the aqueous cleavage of the Si-O bond of SiF3-OB(OH)2 (a cluster model of borosilicate glass) by water, 3 further explicit waters, in pure water, associative path / r²SCAN-D4/SMD//B3LYP-D4 (remark: this method missed its lab check; in ωB97M-V/SMD it lies below a neighboring minimum, so is no barrier from that side) / relative free energy of the second transition structure (H transfer) at 25 °C, with the sum of the isolated reactants set to zero: -4.6 kJ/mol / fourth transition-state free energy with respect to infinitely separated reactants (silicon–oxygen bond cleavage, 25 °C): 12.4 kJ/mol
Se_W in free-standing monolayer 2H-WSe2 under 2% biaxial compressive strain / dielectric-dependent range-separated hybrid r²SCAN (remark: a charge is only barely stable) / favoured charge state q for EF in the middle of the gap: 0.00 e / stable charge state, max.: 1 e / most negative stable charge state: -2 e
reaction SiOCH(CH2N(CH3)2)(CH3)* → dmap* + Si* on Cu(111), dmap: 1-dimethylamino-2-propoxide / optB88-vdW//rev-vdW-DF2 (remark: not checked against measurements) / ΔE of reaction with adsorbates at infinite separation: 0.74 eV
β-Si3N4 in P63/m, Au on Si's site, charge +1, spin 1, about C1 symmetry, nucleus: N with 3 Si at 1.76 to 1.77 Å, 2.5 Å from the atom with the most spin / r²SCAN on HSE06 geometries / ¹⁴N quadrupole coupling constant e²qQ/h: -0.82 MHz / Voronoi atomic spin population ρ: 0.203 electrons
[AlMe2(OiPr)]2 adsorbed on hydroxylated α-Al2O3(0001), with 15.3 bridging OH per nm², 0.73 intact molecules per nm² / r²SCAN+rVV10 / deformation energy of the substrate: 0.02 eV / distortion energy of the adsorbate, E_dist,ads: 0.10 eV / interaction energy of adsorbate and substrate frozen in their adsorbed geometries: -1.02 eV / adsorption energy contribution from nonlocal vdW correlation: -0.65 eV
low quartz (O2Si), Br_O, M_tot = 0 μ_B at q = +1, M_tot = 1 μ_B at q = 0 / HISS (remark: from an extrapolated curve; such values missed their lab check) / Franck–Condon energy EFC in final charge state 0, from the ground-state geometry of initial charge state +1: 4.26 eV
gas-phase reaction AlMe2I → AlMeI + Me / a collision-limit estimate on r²SCAN-D4//PBE0-D3(BJ) (remark: not checked against measurements) / upper bound on log10(k∞/s⁻¹) at 200 °C: -16.6 / upper bound on log10(k∞/s⁻¹) at 300 °C: -10.6 / upper bound on log10(k∞/s⁻¹) at 400 °C: -6.3
second intermediate in the aqueous cleavage of the B-O bond of B(OH)2-OPO(OH)2 (a cluster model of borophosphosilicate glass) by water, 3 further explicit waters, in pure water, associative path; at this point: adduct / B3LYP-D4/C-PCM / r(B–O_leaving): 1.522 Å
amorphous InGaZnO4 quenched at 3 K/ps, H atom (neighbours Zn at 1.78 Å (which has 3 O), In at 1.93 Å (5 O), Zn at 2.16 Å (4 O); nearest O at 2.55 and 2.56 Å) at an O vacancy holding one H (charge -1; as H on metal; the missing O was bonded to 2 In, 1 Ga and 1 Zn; nearest metals Zn at 1.7 Å, Ga at 1.7 Å, In at 2.0 Å, In at 2.3 Å and Zn at 3.2 Å) / LAK on r²SCAN geometries (remark: such values missed their lab check, which had only other elements; a learned potential made the glass; it may ionize in a larger cell; metals trap two of the electrons, and in HSE06 such forms are almost never as stable as charge +1) / quadrupolar coupling C_Q(²H): 0.054 MHz / EFG asymmetry parameter η: 0.24
the gas-phase reaction SiCl3(CH2CH2CH3) + cyclo[OSiH2OSiH2OSiH2] → SiCl2(CH2CH2CH3)(OSiH2OSiH2OSiH2Cl), second reactant: a molecular model of a siloxane ring of three Si; surface modeled: silica / ωB97M-V//ωB97X-D3(BJ) (remark: not checked against measurements) / molar reaction enthalpy ΔrH at T = 298 K: -45.3 kJ/mol / ΔGr at 1 bar and 100 °C: 13.6 kJ/mol / ΔGr at 1 bar and 200 °C: 31.1 kJ/mol / ΔGr at 1 bar and 300 °C: 48.6 kJ/mol / ΔGr at 1 bar and 400 °C: 66.2 kJ/mol
gaseous Se(vinyl)⁻, singlet, anion of: vinylselenium / ωB97X-D3(BJ) / zero point energy (ZPE): 1.123 eV / lowest harmonic frequency: 342 cm^-1 / highest harmonic vibrational frequency: 3200 cm^-1
otherwise clean GaAs(001)-c(4×4)α, reaction H* + H* → H2(g) (recombinative desorption) at the two atoms of one dimer (Ga-H and As-H), the dimer is the middle one of its block, 1.28 nm² cell / rev-vdW-DF2//r²SCAN+rVV10 (remark: not checked against measurements; the surface rearranged as it relaxed) / overall reaction energy, products separated: -0.12 eV / ΔE_rxn (adsorbed products, before desorption): -0.17 eV / ΔE_des of the gaseous product: 0.05 eV
a shorted capacitor of polar (Pca21) Hf0.5Zr0.5O2 (001) between Si-ended WSi2(001) electrodes, 8 cation planes thick, ordered alloy, tetragonal WSi2 strained to fit the film, abrupt single-domain model, polarization counted from cubic fluorite, polarized from bottom to top, with one O moved from the film's outermost layer into the electrode at the top interface, one per 53 Å², neutral cell, planes counted from the interface that the polarization points away from / r²SCAN+rVV10 (remark: not checked against measurements) / plane-resolved DOS at E = EF in cation plane no. 1: 0.059 per eV per cation / plane-resolved DOS at E = EF in cation plane no. 2: 0.0032 per eV per cation / plane-resolved DOS at E = EF in cation plane no. 3: 0.00020 per eV per cation / plane-resolved DOS at E = EF in cation plane no. 4: 1.8e-05 per eV per cation / plane-resolved DOS at E = EF in cation plane no. 5: 7.2e-05 per eV per cation / plane-resolved DOS at E = EF in cation plane no. 6: 0.0011 per eV per cation
interstitial H near the interfaces of Hf0.5Zr0.5O2 on an interfacial SiO2 layer on Si(001), 0.3 Å into the amorphous SiO2 from interface 4, the lower (001) face of Si against SiO2, bonded to 1 O at charge +1, bonded to 1 Si at charge -1, Fermi level at the VBM of Si, against H2 molecules / r²SCAN (remark: one site in one model; not checked against measurements) / formation energy of the defect with charge q = +1: 0.68 eV / formation energy of the defect with charge q = 0: 1.44 eV
HfF4(100) with an extra HfF4 formula unit, ligand transfer F* + Al(CH3)3 → CH3* + AlF(CH3)2, which hands CH3 to the added Hf atom (originally bonded to 6 F), cell area 1.52 nm² / HSE06-D3(BJ)//r²SCAN+rVV10 (remark: r2SCAN+rVV10 missed its lab check on barriers; a lower path may exist) / intrinsic barrier from the adsorbed state: 0.59 eV / transition-state energy vs. reactants at infinite separation: -0.85 eV / reverse barrier height referenced to the adsorbed products: 0.99 eV / overall activation barrier including product desorption (maximum energy increase from any state to a subsequent one): 2.01 eV
HfO4Zr in Pc, No. 7, Ti_Hf, polar orthorhombic phase, Hf and Zr in alternate (001) planes, charge -2, spin 1, about C1 symmetry, nucleus: O with 1 Zr at 2.03 Å, 1 Hf at 2.06 Å and 1 Ti at 2.15 Å, 2.15 Å from the atom with the most spin / HSE / isotropic hyperfine interaction with the oxygen-17 nucleus: 3.59 MHz / anisotropic ¹⁷O hyperfine coupling constant b (A∥ = a + 2b): 0.26 MHz / quadrupolar coupling constant χ of oxygen-17: 1.10 MHz / EFG asymmetry parameter η: 0.88 / Voronoi atomic spin population ρ: 0.031 electrons / s-orbital spin population in the atom's PAW sphere: -0.001 electrons